{"compound": "HfSi2N3", "space_group": "I4/mmm", "method": "DFT-PBEsol", "remark": "doubtful", "formation energy [eV per atom]": -0.42}
{"compound": "CdTiCo6C2", "space_group": "No. 123", "method": "MACE-MPA-0 (machine-learned potential)", "lowest optical phonon at the zone centre (negative if imaginary) [cm⁻¹]": 91.51}